compound, system, method, remark, result
HfO₂ in the polar orthorhombic Pca2_1 phase, "film orientation (111), -2% biaxial strain, lowest unconstrained path located for switching 32 formula units", r²SCAN+rVV10, not checked against measurements, switching barrier 29.3 meV per formula unit
Sc-doped wurtzite AlN with Sc on 41.7% of cation sites, "(0001) thin film, in-plane biaxial strain +1%, one Al₂₈Sc₂₀N₄₈ quasirandom supercell, homogeneous ferroelectric switching along the path through the planar h-BN-like configuration", r²SCAN+rVV10, not checked against measurements, "switching barrier 113.5 meV per formula unit; energy of the reversed state relative to the start, with the dopants left in place -2.4 meV per formula unit"
La-doped wurtzite Al₀.₇₅Sc₀.₂₅N with La on 8.33% of cation sites, "zero pressure, single Al₃₂Sc₁₂La₄N₄₈ SQS realization, uniform (no nucleation or domain walls) switching through the layered hexagonal structure", DFT-PBEsol, not checked against measurements, "switching barrier 138.3 meV per formula unit; energy of the reversed state relative to the start, with the dopants left in place 20.5 meV per formula unit; spontaneous polarization (half the charge switched along c) 109.2 μC/cm²"
"HfO₂ in the polar orthorhombic Pca2_1 structure with Y replacing 3.12% and Gd replacing 3.12% of the cations, charge-balanced by vacancies on 1.56% of the O sites", "zero stress, single Hf₃₀YGdO₆₃ SQS, homogeneous polarization switching via Pbcm, O ions crossing the cation planes", r²SCAN+rVV10, not checked against measurements, "switching barrier 161.6 meV per formula unit; energy of the reversed state relative to the start, with the dopants left in place 3.2 meV per formula unit; spontaneous polarization (half the charge switched along c) 67.0 μC/cm²"
polar orthorhombic (Pca21) HfO2 with Lu on 12.5% of the cation sites and compensating vacancies on 3.12% of the O sites, "stress-free, one quasi-random Hf28Lu4O62 cell, uniform polarization reversal through the tetragonal structure", DFT-r2SCAN, not checked against measurements; the tetragonal structure is distorted, "switching barrier 44.8 meV per formula unit; energy of the reversed state relative to the start, with the dopants left in place 29.9 meV per formula unit; spontaneous polarization (half the charge switched along c) 42.2 μC/cm²"
polar orthorhombic (Pca21) Hf0.5Zr0.5O2 with La on 12.5% of the cation sites and Nb on 12.5% of the cation sites, "stress-free, one quasi-random Hf12Zr12La4Nb4O64 cell, uniform polarization reversal with the polar and spacer layers swapping roles", DFT-PBEsol, not checked against measurements, "switching barrier 15.1 meV per formula unit; energy of the reversed state relative to the start, with the dopants left in place -14.2 meV per formula unit; spontaneous polarization (half the charge switched along c) 48.7 μC/cm²"
"GaN (wurtzite), Sr content 12.5% and Ti content 12.5% of cation sites", "zero pressure, single Ga₃₆Sr₆Ti₆N₄₈ SQS realization, uniform (no nucleation or domain walls) switching through the layered hexagonal structure", DFT-PBEsol, not checked against measurements, "switching barrier 325.0 meV per formula unit; energy of the reversed state relative to the start, with the dopants left in place -2.8 meV per formula unit; spontaneous polarization (half the charge switched along c) 123.1 μC/cm²"
"HfO₂:(Ta,N) in the polar Pca2₁ phase, 6.25% cation-site Ta and 3.12% anion-site N", "zero stress, single Hf₃₀Ta₂O₆₂N₂ SQS, lowest-energy unconstrained switching path found, 32 f.u. reversed", DFT-r2SCAN, not checked against measurements, switching barrier 66.2 meV per formula unit
polar orthorhombic (Pca21) HfO2 with Sr on 3.12% of the cation sites and compensating vacancies on 1.56% of the O sites, "(001) film at -1% biaxial strain, one quasi-random Hf31SrO63 cell, uniform polarization reversal with the polar and spacer layers swapping roles", HSE06 on r²SCAN+rVV10 geometries, not checked against measurements, switching barrier 77.0 meV per formula unit
"Y-doped, O-deficient Pca2_1 HfO₂ with Y on 6.25% of cation sites and O vacancies on 1.56% (charge-compensating) plus 3.12% (uncompensated) of the O sites", "zero stress, single Hf₃₀Y₂O₆₁ SQS, lowest-energy unconstrained switching path found, 32 f.u. reversed", HSE06 on r²SCAN+rVV10 geometries, not checked against measurements; an electronic state is unsure; the saddle is unconfirmed; a path that begins at a vacancy wasn't tried, switching barrier 63.1 meV per formula unit
B-doped wurtzite Al₀.₆₇Sc₀.₃₃N with B on 4.17% of cation sites, "zero stress, single Al₃₀Sc₁₆B₂N₄₈ SQS, lowest-energy unconstrained switching path found, 48 f.u. reversed", r²SCAN+rVV10, not checked against measurements, switching barrier 50.4 meV per formula unit
polar orthorhombic (Pca21) ZrO2, "(001) film at -1% biaxial strain, uniform polarization reversal with the polar and spacer layers swapping roles", r²SCAN+rVV10, not checked against measurements, switching barrier 45.2 meV per formula unit; spontaneous polarization (half the charge switched along c) 57.2 μC/cm²